DFT results

Crystal  Case  Functional  Remark  Franck–Condon (vertical) transition level from charge -1 to -2, above Ev of a-HfO2 [eV]  Franck-Condon relaxation energy in charge state -2 after the vertical transition from -1 [eV]  1D configuration coordinate offset ΔQ, charge states -1/-2 [amu^½ Å]
interstitial O near the interface of amorphous HfO2 on amorphous Al2O3  0.1 Å into the amorphous Al2O3 from interface 2, bonded to 1 Al + 2 Hf + 1 O at charge 0, bonded to 1 Al + 2 Hf at charge -2  DFT-HSE06  one site in one model; a metastable level; not converged with the cell's size; this method missed its lab check; includes rebonding  3.44  2.02  18.4